DFT results

HSE06 on r²SCAN geometries predicts that an In atom (bonded to 6 O at 2.09 to 2.31 Å) in amorphous In-Zn oxide (In:Zn = 1:1) (defect-free, quenched sample 3) (remark: such values missed their lab check, which had only other elements; a learned potential made the glass) has a ¹¹⁵In nuclear quadrupole coupling constant (C_Q) of 228 MHz.
LAK on r²SCAN geometries gives an In atom (with a share of the trapped electrons; neighbours O at 2.07, 2.10, 2.30 and 2.43 Å; nearest metal Ga at 2.80 Å; 1.67 Å from the defect) at an O vacancy (charge 0; the missing O was bonded to 1 In, 1 Ga and 2 Zn; nearest metals Ga at 1.6 Å, In at 1.7 Å, Zn at 2.4 Å, Zn at 2.5 Å and Zn at 3.5 Å) in amorphous In-Ga-Zn-O (In:Ga:Zn = 4:1:1) (remark: such values missed their lab check, which had only other elements; a learned potential made the glass) a ¹¹⁵In nuclear quadrupole coupling constant (C_Q) of 286 MHz and a quadrupolar asymmetry of 0.29.
LAK on r²SCAN geometries gives an In atom (bonded to 6 O at 2.02 to 2.36 Å) in amorphous In-Ga oxide (In:Ga = 3:1) (defect-free, quenched sample 1) (remark: such values missed their lab check, which had only other elements; a learned potential made the glass; the sign means little, as η is near 1) a ¹¹⁵In nuclear quadrupole coupling constant (C_Q) of 246 MHz.
LAK on r²SCAN geometries predicts that an In atom (bonded to 6 O; to 5 O without the defect; 3.69 Å from the defect) at interstitial H (charge +1; as a hydroxyl; nearest metals Zn at 2.4 Å, In at 2.6 Å, Zn at 2.6 Å, Ga at 2.7 Å and In at 2.8 Å) in amorphous In-Ga-Zn-O (In:Ga:Zn = 2:1:1) (remark: such values missed their lab check, which had only other elements; a learned potential made the glass; includes a lasting rearrangement of the glass) has a ¹¹⁵In nuclear quadrupole coupling constant (C_Q) of 214 MHz.
HSE06 on r²SCAN geometries predicts that an In atom (bonded to 6 O; 3.51 Å from the defect) at an O vacancy holding two H (charge 0; as two H on metals; the missing O was bonded to 2 In and 1 Ga; nearest metals Ga at 1.9 Å, In at 2.0 Å, In at 2.5 Å, Zn at 3.1 Å and Ga at 3.4 Å) in a-InGaZnO4 model prepared by cooling at 3 K/ps (remark: such values missed their lab check, which had only other elements; a learned potential made the glass) has a ¹¹⁵In nuclear quadrupole coupling constant (C_Q) of 206 MHz.
HSE06 on r²SCAN geometries predicts that an In atom (bonded to 4 O; to 6 O without the defect; 2.52 Å from the defect) at an O vacancy holding one H (charge +1; as H on metal; the missing O was bonded to 3 In and 1 Ga; nearest metals In at 1.9 Å, In at 2.5 Å, In at 2.6 Å, Ga at 2.7 Å and Zn at 3.0 Å) in amorphous In-Ga-Zn-O (In:Ga:Zn = 1:2:1) (remark: such values missed their lab check, which had only other elements; a learned potential made the glass; includes a lasting rearrangement of the glass) has a ¹¹⁵In nuclear quadrupole coupling constant (C_Q) of -173 MHz.
LAK on r²SCAN geometries gives an In atom (bonded to 6 O at 2.10 to 2.35 Å) (the lower in coupling of 2 such) in amorphous In-Ga-Zn-O (In:Ga:Zn = 5:1:6) (defect-free, quenched sample 2) (remark: such values missed their lab check, which had only other elements; a learned potential made the glass) a ¹¹⁵In nuclear quadrupole coupling constant (C_Q) of 189 MHz.
r²SCAN with semicore states predicts that an In atom (bonded to 6 O at 2.08 to 2.36 Å) in a-In-Ga-O (cation ratio In:Ga = 1:2) (defect-free, quenched sample 1) (remark: such values missed their lab check, which had only other elements; a learned potential made the glass; the sign means little, as η is near 1) has a ¹¹⁵In nuclear quadrupole coupling constant (C_Q) of -235 MHz.
r²SCAN predicts that an In atom (bonded to 6 O; 3.92 Å from the defect) at an O vacancy (charge 0; the missing O was bonded to 2 In, 1 Ga and 1 Zn; nearest metals In at 1.5 Å, In at 1.7 Å, Ga at 2.3 Å, Zn at 2.9 Å and Ga at 3.4 Å) in amorphous In-Ga-Zn-O (In:Ga:Zn = 3:1:2) (remark: such values missed their lab check, which had only other elements; a learned potential made the glass; includes a lasting rearrangement of the glass) has a ¹¹⁵In nuclear quadrupole coupling constant (C_Q) of 246 MHz and a quadrupolar asymmetry of 0.14.
LAK on r²SCAN geometries gives an In atom (bonded to 6 O; to 5 O without the defect; 3.88 Å from the defect) at an O vacancy (charge +2; the missing O was bonded to 3 In and 1 Zn; nearest metals In at 2.1 Å, In at 2.2 Å, Zn at 2.3 Å, In at 2.7 Å and Zn at 3.2 Å) in a-In-Zn-O (cation ratio In:Zn = 2:1) (remark: such values missed their lab check, which had only other elements; a learned potential made the glass; includes a lasting rearrangement of the glass; the sign means little, as η is near 1) a ¹¹⁵In nuclear quadrupole coupling constant (C_Q) of -121 MHz.
r²SCAN predicts that an In atom (bonded to 4 O; to 5 O without the defect; 2.13 Å from the defect) at an O vacancy (charge 0; the missing O was bonded to 2 In and 2 Zn; nearest metals Zn at 1.7 Å, In at 2.0 Å, In at 2.1 Å, Zn at 2.4 Å and In at 3.2 Å) in amorphous In-Ga-Zn-O (In:Ga:Zn = 1:1:2) (remark: such values missed their lab check, which had only other elements; a learned potential made the glass) has a ¹¹⁵In nuclear quadrupole coupling constant (C_Q) of -184 MHz and a quadrupolar asymmetry of 0.10.
HSE06 on r²SCAN geometries predicts that an In atom (bonded to 5 O at 2.07 to 2.21 Å) in amorphous In-Ga-Zn-O (In:Ga:Zn = 2:3:1) (defect-free, quenched sample 1) (remark: such values missed their lab check, which had only other elements; a learned potential made the glass) has a ¹¹⁵In nuclear quadrupole coupling constant (C_Q) of -150 MHz.
HSE06 on r²SCAN geometries gives an In atom (bonded to 5 O; 3.04 Å from the defect) at interstitial H (charge +1; as a hydroxyl; nearest metals Ga at 2.5 Å, Zn at 2.6 Å, In at 2.8 Å, In at 2.8 Å and In at 3.0 Å) in amorphous In-Ga-Zn-O (In:Ga:Zn = 2:2:1) (remark: such values missed their lab check, which had only other elements; a learned potential made the glass; the sign means little, as η is near 1) a ¹¹⁵In nuclear quadrupole coupling constant (C_Q) of -117 MHz.
r²SCAN predicts that an In atom (bonded to 6 O; 3.82 Å from the defect) at an O vacancy holding two H (charge 0; as two H on metals; the missing O was bonded to 3 In and 1 Zn; nearest metals In at 2.1 Å, In at 2.2 Å, Zn at 2.3 Å, In at 3.1 Å and In at 3.2 Å) in amorphous In-Ga-Zn oxide (In:Ga:Zn = 10:1:1) (remark: such values missed their lab check, which had only other elements; a learned potential made the glass) has a ¹¹⁵In nuclear quadrupole coupling constant (C_Q) of -222 MHz and a quadrupolar asymmetry of 0.86.
r²SCAN predicts that an In atom (bonded to 5 O; 3.07 Å from the defect) at interstitial H (charge -1; as H on metal; nearest metals In at 1.7 Å, In at 2.0 Å, In at 3.0 Å, In at 3.1 Å and In at 3.1 Å) in a-In2O3 (remark: such values missed their lab check, which had only other elements; a learned potential made the glass; usually not the lowest form at this charge; includes a lasting rearrangement of the glass; the sign means little, as η is near 1) has a ¹¹⁵In nuclear quadrupole coupling constant (C_Q) of -224 MHz and a quadrupolar asymmetry of 0.93.
HSE06 on r²SCAN geometries predicts that an In atom (bonded to 5 O; 3.24 Å from the defect) at an O vacancy (charge +2; the missing O was bonded to 2 In and 1 Zn; nearest metals In at 1.9 Å, Zn at 2.0 Å, In at 2.2 Å, In at 3.0 Å and In at 3.2 Å) in a-In-Zn-O (cation ratio In:Zn = 5:1) (remark: such values missed their lab check, which had only other elements; a learned potential made the glass; the structure isn't a minimum in HSE06) has a ¹¹⁵In nuclear quadrupole coupling constant (C_Q) of 214 MHz.
HSE06 on r²SCAN geometries predicts that an In atom (with a share of the trapped electrons; neighbours O at 2.07, 2.18, 2.26 and 2.29 Å; nearest metal Ga at 2.70 Å; 1.71 Å from the defect) at an O vacancy (charge 0; the missing O was bonded to 2 In and 1 Ga; nearest metals Ga at 1.6 Å, In at 1.7 Å, In at 2.2 Å, Zn at 2.7 Å and Ga at 2.7 Å) in amorphous In-Ga-Zn oxide (In:Ga:Zn = 1:3:2) (remark: such values missed their lab check, which had only other elements; a learned potential made the glass) has a ¹¹⁵In nuclear quadrupole coupling constant (C_Q) of 408 MHz and a quadrupolar asymmetry of 0.34.
LAK on r²SCAN geometries gives an In atom (bonded to 6 O; 3.85 Å from the defect) at an O vacancy (charge +2; the missing O was bonded to 3 In and 1 Ga; nearest metals In at 2.0 Å, In at 2.4 Å, In at 2.7 Å, Ga at 2.9 Å and In at 3.2 Å) in amorphous In-Ga-Zn oxide (In:Ga:Zn = 4:2:3) (remark: such values missed their lab check, which had only other elements; a learned potential made the glass) a ¹¹⁵In nuclear quadrupole coupling constant (C_Q) of -157 MHz.
r²SCAN gives an In atom (bonded to 4 O at 2.03 to 2.20 Å) in amorphous In-Ga-Zn oxide (In:Ga:Zn = 2:1:3) (defect-free, quenched sample 2) (remark: such values missed their lab check, which had only other elements; a learned potential made the glass) a ¹¹⁵In nuclear quadrupole coupling constant (C_Q) of 236 MHz and a quadrupolar asymmetry of 0.68.
r²SCAN gives an In atom (bonded to 6 O at 2.12 to 2.28 Å) (the lower in coupling of 2 such) in a-In-Ga-O (cation ratio In:Ga = 2:1) (defect-free, quenched sample 1) (remark: such values missed their lab check, which had only other elements; a learned potential made the glass; the sign means little, as η is near 1) a ¹¹⁵In nuclear quadrupole coupling constant (C_Q) of -62 MHz and a quadrupolar asymmetry of 0.90.
LAK on r²SCAN geometries predicts that an In atom (bonded to 5 O; 3.93 Å from the defect) at an O vacancy (charge +2; the missing O was bonded to 2 In and 2 Zn; nearest metals In at 2.2 Å, Zn at 2.5 Å, Zn at 2.5 Å, In at 2.7 Å and In at 3.2 Å) in a-In-Zn-O (cation ratio In:Zn = 1:3) (remark: such values missed their lab check, which had only other elements; a learned potential made the glass) has a ¹¹⁵In nuclear quadrupole coupling constant (C_Q) of -183 MHz.
LAK on r²SCAN geometries predicts that an In atom (bonded to 6 O; 2.55 Å from the defect) at an O vacancy holding one H (charge -1; as H on metal; the missing O was bonded to 2 In, 1 Ga and 1 Zn; nearest metals In at 2.0 Å, Zn at 2.0 Å, Ga at 2.5 Å, In at 2.6 Å and Zn at 3.1 Å) in amorphous In-Ga-Zn-O (In:Ga:Zn = 1:3:6) (remark: such values missed their lab check, which had only other elements; a learned potential made the glass; the structure isn't a minimum in HSE06; metals trap two of the electrons, and in HSE06 such forms are almost never as stable as charge +1; includes a lasting rearrangement of the glass) has a ¹¹⁵In nuclear quadrupole coupling constant (C_Q) of 184 MHz.